Calculated properties

We ran rev-vdW-DF2 on atomic H adsorbed on Si-terminated PtSi(011) (axes b < a < c) precovered with 10.1 F per nm² (1.58 nm² cell) (remark: the surface itself rearranges; the layer rearranges into a lower form than its reference; the layer has a lower arrangement that the search missed; may include a further rebuilding of the surface) and found that its d_min(H–Pt), adsorbate H to surface Pt is 1.59 Å. When MgZnO2 (Pmc21) with Mo on 12.5% of the Zn sites (2.6×10²¹ cm⁻³) (ordered alloy, periodic array of neutral dopants, at the undoped r2SCAN lattice, site symmetry m, no spin-orbit coupling) is calculated with HSE06 on r2SCAN geometries (remark: not checked against measurements; the host is distorted throughout the cell; another form is close in energy, and other methods may prefer it; the valence band edge is ill-defined), the calculated mean position of the lowest impurity band in the majority spin channel within the gap above E_VBM is 1.95 eV, the calculated bottom of the lowest majority-spin impurity band in the gap, above the valence band edge is 1.69 eV, the calculated maximum energy of the lowest majority-spin defect band in the gap above the valence band edge is 2.02 eV, the electron filling of the lowest-lying majority-spin impurity band within the bandgap is 100 %, the Mo contribution to the lowest impurity band within the band gap, majority-spin channel is 68 % and the Mo neighbor projection of the lowest majority-spin in-gap impurity band is 16 %. When La on Zr's site in HfZrO4 in Pc (net spin 2 μB at charge +1 and 1 μB at charge 0) is calculated with r2SCAN (remark: the same atoms are lower as another defect; one charge would lose its carrier to a band), the ΔQ (+1/0) is 2.56 amu^½ Å and the max. atomic displacement, +1/0 is 0.19 Å. When the reaction Si-H* + BEt3 → Si-BEt2* + C2H6 (ligand exchange on a hydrogen-ended surface) on Si(100)-(2×1), with one H on each dimer atom (1.18 nm² cell) is calculated with r2SCAN+rVV10 (remark: its k-points omit Γ, so the gap may be too wide), the ε_HOMO of the starting slab relative to the vacuum level is -5.25 eV, the pre-reaction slab LUMO (vs. vacuum) is -3.56 eV and the highest occupied orbital energy E_HOMO of the reacted slab (vacuum level at zero, any gaseous product desorbed) is -4.95 eV. When reacted F2 (split into 2 × F (on Hf)) on fluorinated monoclinic HfO2(001), with 7.6 bridging F per nm² (coverage 0.95 per nm²) is calculated with r2SCAN on r2SCAN+rVV10 geometries (remark: one of several forms of this termination; the surface is metastable, as it has a lower form; other products may be lower), the ΔE_vac (adsorbate-covered minus adsorbate-free surface) is 0.27 eV. We ran PBEsol on the band of the Al-O stretch of OH bonded to two Al and Ru (one mode per cell) at the reacting site after the step Ru(chd)(CO)3 → Ru(chd)(CO)2* + CO (chd = 1,3-cyclohexadiene) on hydroxylated α-Al2O3(0001) (15.3 bridging OH/nm²) (cell area 1.4 nm²) (remark: the product may have lower forms) and found that its average length of the stretching bonds is 1.880 Å. When tetragonal (P42/nmc) Hf0.5Zr0.5O2 co-doped with 6.25 at.% Mg and 6.25 at.% W (cation basis) (cell and ions relaxed to zero stress, single Hf14Zr14Mg2W2O64 SQS cell) is calculated with HSE06 (remark: the same calculation in r2SCAN+rVV10 missed its lab check; the tetragonal cell is distorted, and is tetragonal only on average), the mean static k value at fixed strain is 43.7, the lowest principal static dielectric constant at constant strain is 19.4, the middle eigenvalue of the static dielectric tensor at fixed strain is 45.4 and the highest principal component of the static clamped-strain permittivity is 66.4. When a Pt dopant on a Ta site (Pt_Ta) in Ta2C (tantalum hemicarbide) in P-3m1 (rich limits from the elemental reference phases or the onset of spontaneous vacancy formation, neglecting secondary compound phases) is calculated with RPBE on r2SCAN geometries (remark: not checked against measurements), the solution energy of Pt under Ta-rich conditions, relative to bulk Pt is 2.19 eV and the solution energy of Pt under C-rich conditions, relative to bulk Pt is 1.20 eV. We ran r2SCAN on hafnium at the Σ7 (21-30)[0001] symmetric tilt grain boundary in hcp ruthenium (one impurity atom per 0.61 nm²) (remark: not checked against measurements; the host has moments that may be an artifact) and found that its FS segregation energy with the solute staying at the site exposed by cleavage, substitutional site in bulk Ru as zero (negative = bound) is -1.27 eV. When a Ga atom (bonded to 4 O; 3.02 Å from the defect) at interstitial H (charge +1; as a hydroxyl; nearest metals Ga at 2.4 Å, Ga at 2.4 Å, Ga at 2.8 Å, Zn at 2.9 Å and Ga at 3.0 Å) in amorphous Ga-Zn-O with Ga:Zn = 5:1 is calculated with r2SCAN (remark: such values missed their lab check; a learned potential made the glass), the C_Q(⁷¹Ga) is -9.1 MHz and the asymmetry ηQ of the quadrupole coupling tensor is 0.44. We ran harmonic transition-state theory on r2SCAN+rVV10//rev-vdW-DF2 on the reaction Cu(P(CH3)3)(Cp)* → Cu(cyclo[CCHCHCHCH])(P(CH3)3)* + H* on Al-terminated θ-CuAl2(001) precovered with 6.0 C2H5 per nm² (surface cell area 1.83 nm²) (remark: the same calculation in rev-vdW-DF2 missed its lab check on clean surfaces' barriers; the surface itself rearranges; it may split as it lands; the barrier may be too high, as the path starts above the reactants' lowest state; the layer rearranges into a higher form than its reference, and a lower one may exist; the search may have missed a lower arrangement of the layer; may be too fast, as any rise to the separated fragments isn't counted) and found that its log₁₀ of the forward rate constant kf (s⁻¹) at 200 °C is -15.0, its log₁₀ of the forward rate constant kf (s⁻¹) at 300 °C is -10.3 and its log₁₀ of the forward rate constant kf (s⁻¹) at 400 °C is -7.0. We ran r2SCAN+rVV10 on the band of the antisymmetric La-O stretch of O bonded to Hf and three La (mixed with the Hf-O stretch of OH bonded to Hf and two La; skeletal bend at La bonded to eight O; one mode per cell) at the reacting site before the step O-HfCl3* + H2O → O-HfCl2(OH)* + HCl (earlier: HfCl4 binds at O-H and loses Cl as HCl) on hydroxylated hexagonal La2O3(0001) surface with 10.0 OH/nm² (cell area 1.2 nm²) (remark: not checked against measurements; one of several forms of this termination) and found that its per-cell infrared absorption intensity for light polarized normal to the surface is 0.1 km/mol. When an O atom (bonded to 2 In and 2 Zn; 3.58 Å from the defect) at an O vacancy with one H 2.2 Å away (charge -1; as H on metal; the missing O was bonded to 1 Ga and 2 Zn; the metals nearest to the vacant site are In at 1.6 Å, In at 1.8 Å, Ga at 2.5 Å, Zn at 2.6 Å and Zn at 3.2 Å) in In-Ga-Zn oxide (amorphous, 2:1:3 metal atomic ratio) is calculated with LAK on r2SCAN geometries (remark: such values missed their lab check; a learned potential made the glass; the structure isn't a minimum in HSE06; metals trap two of the electrons, and in HSE06 such forms are almost never as stable as charge +1; includes a lasting rearrangement of the glass), the nuclear quadrupole coupling constant C_Q of ¹⁷O is 1.52 MHz. When the reaction N2H4* → 2 NH2* on Ir(211) precovered with 1.6 acac per nm² (1.82 nm² cell, acac: acetylacetonate) is calculated with harmonic transition-state theory on rev-vdW-DF2 (remark: this method missed its lab check on clean surfaces' barriers; the layer rearranges into a higher form than its reference, and a lower one may exist; the layer has a lower arrangement that the search missed; the search may have missed a lower arrangement of the layer), the log₁₀ of the forward rate constant kf (s⁻¹) at 200 °C is 10.7, the log₁₀ of the forward rate constant kf (s⁻¹) at 300 °C is 11.2 and the log₁₀ of the forward rate constant kf (s⁻¹) at 400 °C is 11.5. When GaAs (space group F-43m) doped with 6.9×10²⁰ cm⁻³ Tl occupying 3.12% of the Ga sublattice (periodic neutral impurities, r2SCAN lattice of the undoped host, spin-orbit coupling neglected) is calculated with HSE06 on r2SCAN geometries (remark: not checked against measurements), the electron–dopant scattering potential (rms matrix element × cell volume) for states 0.96 Å⁻¹ apart and 0.42 eV from the band edge is 10 eV Å³. When one impact of a neutral 25 eV Ar atom on α-cristobalite SiO2(101) with 4.9 single silanols per nm², after adding 2.5 HCl per nm² (incident along the normal, aimed at a point 0.1 Å from the highest Si atom, on a line that passes 1.16 Å from H 0.5 Å above the top and 0.81 Å from O 0.1 Å below the top, slab at 0 K, depths below the host's highest atom, negative above it) is calculated with r2SCAN molecular dynamics (remark: one trajectory, not a mean), the instantaneous separation r between the projectile and its nearest neighbour at 34.6 fs is 2.13 Å, the instantaneous separation r between the projectile and its nearest neighbour at 44.6 fs is 1.97 Å, the instantaneous separation r between the projectile and its nearest neighbour at 97.8 fs is 3.10 Å, the instantaneous separation r between the projectile and its nearest neighbour at 158 fs is 3.11 Å, the instantaneous separation r between the projectile and its nearest neighbour at 242.2 fs is 2.79 Å and the instantaneous separation r between the projectile and its nearest neighbour at 305.1 fs is 3.65 Å. We ran HSE06 on a Bi dopant on a Sn site (Bi_Sn) in rutile tin dioxide in P42/mnm (charge 0, spin 1/2, about D2h symmetry, nucleus: Sn with 6 O at 2.06 to 2.07 Å, 4.75 Å from the atom with the most spin, mean of 4 alike) (remark: the isotropic part lacks core polarization) and found that its A(¹¹⁹Sn) principal value (smallest in magnitude) is -35.7 MHz, its A(¹¹⁹Sn) principal value (middle in magnitude) is -35.8 MHz and its largest-magnitude ¹¹⁹Sn A-tensor principal component is -36.3 MHz. We ran r2SCAN on Ar interstitial migration in rhombohedral LAO in R-3c (path: the lowest for long-range travel, charge 0) (remark: rough, as the host's stress is far from linear; a rival form or path lies close; not checked against measurements) and found that its lowest principal value of the migration dipole tensor, P_saddle − ⟨P_ground⟩ with the ground state averaged over its orientations (positive when it dilates the lattice) is -6.3 eV, its middle principal value of the elastic dipole difference between the transition state and the orientational average of the ground state, positive for expansion is 1.5 eV and its largest eigenvalue of ΔPij = Pij(saddle) − ⟨Pij(ground state)⟩ averaged over orientations (positive for lattice expansion) is 18.7 eV. When a Ge dangling bond (backed by two Ge and one O) with added O near the interface of GeO2 on Ge(001) (Ge side of interface 1, d = 0.8 Å) is calculated with HISS (remark: one site in one model; a metastable level in HSE06; a lower structure may be missing; the passivant also bonds to other atoms; includes a wider rearrangement of the stack; the same calculation in HSE06 missed its lab check), the Et − Ev (+1/0), Ge is 0.38 eV. We ran RPBE//rev-vdW-DF2 on SiHCl3 on NiSi(111) (Ni/Si termination) precovered by N,N′-diisopropylacetamidinate at 1.3 per nm² (1.54 nm² cell, iPr-amd: N,N'-diisopropylacetamidinate) (remark: the same calculation in rev-vdW-DF2 missed its lab check on clean surfaces; the clean surface's cell may differ in width) and found that its adsorption energy relative to that on the clean surface (positive = destabilized) is 0.26 eV. When Si-rich a-SiN:H (13% H) containing one added Rh atom (charge state 0, averaged over the lowest-energy site in each cell) is calculated with HSE06 on r2SCAN geometries (remark: not checked against measurements; the glass is a bond-switching model), the solution energy with a gas-phase Rh atom as reference is -4.16 eV. When an ordered monolayer of the amine C6H7N (R-NH2 → RNH2*, R = phenyl) on pristine (111) facet of Ni (molecules packed at 3.21 per nm², 1 to a cell) is calculated with r2SCAN+rVV10 on rev-vdW-DF2 geometries (remark: not checked against measurements), the average reaction energy per adsorbate (uncoated surface and gas as reference, negative = favourable) is -1.29 eV and the bare-substrate work function is 5.01 eV. We ran PBE0-D3(BJ) on r2SCAN+rVV10 geometries on the reaction B-N + H2S → B-SH + H-N of one molecule with one B-N bond in sp²-hybridized amorphous BN (for cleavage of one 1.48 Å bond chosen for its low transition- and final-state energies, with attack on B bound to 3 N and the leaving N bridging 3 B at 102° and 143° to the cleaved bond) (remark: the glass is a bond-switching model) and found that its calculated Eg(Γ) before the molecule arrives is 4.21 eV, its calculated supercell band gap at Γ with the unreacted molecule nearby is 4.20 eV and its calculated Eg (supercell, Γ, product state) is 4.29 eV. When a Sr dopant on a Nb site (Sr_Nb) in B-niobium(V) oxide is calculated with DD-RSH-CAM, the distance between Sr and its nearest neighbor O in the -1 charge state is 2.33 Å, the displacement of Sr from the lattice site in charge state -1 is 0.39 Å, the distance between Sr and its nearest neighbor O in the -3 charge state is 2.25 Å and the displacement of Sr from the lattice site in charge state -3 is 0.16 Å. We ran LAK on r2SCAN geometries on a Ga atom (bonded to 4 O; 3.52 Å from the defect) at interstitial H (charge -1; as a hydroxyl; nearest metals Ga at 2.4 Å, In at 2.5 Å, In at 2.7 Å, In at 2.9 Å and In at 3.0 Å) in amorphous In-Ga-O with In:Ga = 2:1 (remark: such values missed their lab check; a learned potential made the glass; the structure isn't a minimum in HSE06; it may ionize in a larger cell; metals trap two of the electrons, and in HSE06 such forms are almost never as stable as charge +1) and found that its C_Q(⁷¹Ga) is 16.1 MHz. We ran PBEsol on a single Ta adatom on bare C54-TiSi2(001) (including any reaction with the surface) (remark: the same calculation in r2SCAN+rVV10 missed its lab check; may include a change of the surface itself; it reacts with the surface, and a lower structure may well be missing; the thin slab distorts; the surface is metastable, as it has a lower form) and found that its adatom binding energy Eb, free-atom reference (positive = bound) is 9.36 eV. We ran PBEsol + Landauer transport on a symmetric Σ7 (321)[-111] tilt grain boundary in NiAl (CsCl structure) decorated with Ti on Ni sites (1.09 solute atoms/nm²) (remark: the same calculation in r2SCAN missed its lab check on pure metals' clean boundaries; may not be converged) and found that its ΔRA relative to the clean boundary is 0.189 fΩ m², its area-normalized resistance is 0.898 fΩ m², its average reflection probability R is 48.5 % and its Landauer conductance per unit cross-sectional area is 0.5400 ×10¹⁵ S/m². We ran r2SCAN on a H–Zn defect pair (H_i–Zn_In) in bixbyite indium(III) oxide in Ia-3 (In site with O coordination number 6 and average bond distance 2.19 Å, supercell moment 1 μB for charge +1, 0 μB for charge 0, metastable atomic arrangement for charge 0) (remark: the host also self-traps holes; such energies were too low in their lab check) and found that its E_abs for hole photoemission to the valence band from q = +1 (vertical) is 0.65 eV. We ran RPBE//rev-vdW-DF2 on SiH2Cl2(ads) → SiH2Cl(ads) + Cl(ads) on Si-terminated CoSi2(111), iPr-dad-precovered at 0.7 nm⁻² (1.49 nm² cell, iPr-dad: 1,4-diisopropyl-1,4-diazabutadiene) (remark: the reactant is unbound in this method, so this means little) and found that its intrinsic activation energy of the surface step, from the adsorbed reactant is 0.79 eV. We ran HSE06 on a Ni dopant on a Zr site (Ni_Zr) in m-zirconium dioxide (charge -2, spin 1, about C1 symmetry, nucleus: O with 2 Zr at 2.01 to 2.09 Å and 1 Ni at 2.11 Å, 2.11 Å from the atom with the most spin) and found that its p-orbital spin population in the atom's PAW sphere is 0.027 electrons. When an O–Ga defect pair (O_N–Ga_Al) in 2H-aluminum nitride (charge 0, spin 1/2, about Cs symmetry, nucleus: Al with 4 N at 1.89 to 1.90 Å, 5.34 Å from the atom with the most spin, mean of 2 alike) is calculated with PBEsol on HSE06 geometries (remark: this charge is never the stable one; the isotropic part lacks core polarization), the ²⁷Al Fermi contact coupling A_iso is 9.39 MHz and the ²⁷Al anisotropic hyperfine constant b (A∥ = a + 2b) is 0.37 MHz. When a hydroxyl's O at interstitial H (charge +1) in amorphous In-Zn-O with In:Zn = 1:3 is calculated with r2SCAN with a full core hole (remark: such values missed their lab check; a learned potential made the glass; some sites include a lasting rearrangement of the glass), the O K-edge absorption centroid shift relative to the same atom without the defect, averaged over the 8 sites coordinated by 1 In and 2 Zn is 0.87 eV and the averaged shift in the mean absorption energy of the O K edge relative to the same atom without the defect, 12 sites bonded to 3 Zn is 0.91 eV.